Computed values

r2SCAN run on amorphous H50B20N18C12 at 1.810 g/cm³ (remark: a learned potential made the glass) finished: static dielectric constant = 4.69
r²SCAN with HSE06's shift run on melt-quenched amorphous Ge40S50Te10 (remark: a learned potential made the glass; this method failed a lab check: Tauc gap, between like materials) finished: calculated Tauc gap = 1.29 eV
r²SCAN+rVV10 run on melt-quenched amorphous SiO2-MgO-Al2O3 (molar ratio 56.2:31.5:12.4) (remark: a learned potential made the glass) finished: density = 2.731 g/cm³, Young's modulus = 92.1 GPa, mean coordination of the cations = 4.31, mean bond length = 1.794 Å, formation energy = -3.02 eV/atom
r²SCAN with HSE06's shift run on melt-quenched amorphous HfO2-SrO-Al2O3-BaO (molar ratio 53.3:24.4:11.1:11.1) (remark: a learned potential made the glass) finished: calculated Tauc gap = 5.51 eV, refractive index at 633 nm = 1.877
r²SCAN with HSE06's shift run on melt-quenched amorphous Se50Sb22Ge15Te13 (remark: a learned potential made the glass) finished: refractive index at 1550 nm = 3.102
r²SCAN+rVV10 run on melt-quenched amorphous As10Se80Te10 (remark: a learned potential made the glass) finished: density = 4.460 g/cm³, Young's modulus = 13.2 GPa, mean coordination = 2.12, mean bond length = 2.427 Å, formation energy = 0.0702 eV/atom
r²SCAN+D3 run on melt-quenched amorphous Se51.5As24Si13Ge11.5 (remark: a learned potential made the glass) finished: formation energy = -0.175 eV/atom
r²SCAN+D3 run on amorphous Sb24Ge11.5Ga10S54.5 (remark: a learned potential made the glass) finished: formation energy = -0.317 eV/atom
r²SCAN+rVV10 run on melt-quenched amorphous Te82Se13Sb5 (remark: a learned potential made the glass) finished: density = 5.622 g/cm³, Young's modulus = 18.2 GPa, mean coordination = 2.26, mean bond length = 2.793 Å, formation energy = 0.0929 eV/atom
r2SCAN run on melt-quenched amorphous ZrO2-TiO2-HfO2 (34 mol% TiO2 and 25 mol% HfO2, balance ZrO2) (remark: a learned potential made the glass) finished: static dielectric constant = 23.6
r²SCAN with HSE06's shift run on melt-quenched amorphous S30Te28Ge27As15 (remark: a learned potential made the glass; this method failed a lab check: Tauc gap, between like materials) finished: calculated Tauc gap = 0.805 eV
r²SCAN with HSE06's shift run on amorphous Si85B15 oxynitride with 58% N (remark: a learned potential made the glass) finished: calculated Tauc gap = 4.73 eV, refractive index at 633 nm = 1.798
r²SCAN with HSE06's shift run on melt-quenched amorphous Se62Ge25Ga13 (remark: a learned potential made the glass; this method failed a lab check: Tauc gap, between like materials) finished: calculated Tauc gap = 1.53 eV
r²SCAN+rVV10 run on melt-quenched amorphous Sb41Te31Se23S5 (remark: a learned potential made the glass) finished: density = 5.464 g/cm³, Young's modulus = 18.2 GPa, mean coordination = 2.61, mean bond length = 2.767 Å, formation energy = -0.0911 eV/atom
r2SCAN run on amorphous Co42Fe42B16 (remark: a learned potential made the glass) finished: density = 7.908 g/cm³, mean coordination = 12.3, mean bond length = 2.464 Å, formation energy = 0.0212 eV/atom
r²SCAN+rVV10 run on melt-quenched amorphous SiO2-La2O3-Nb2O5-Al2O3 (molar ratio 60.1:16.8:13.3:9.8) (remark: a learned potential made the glass) finished: density = 4.002 g/cm³, Young's modulus = 73.3 GPa, mean coordination of the cations = 5.15, mean bond length = 2.023 Å, formation energy = -3.19 eV/atom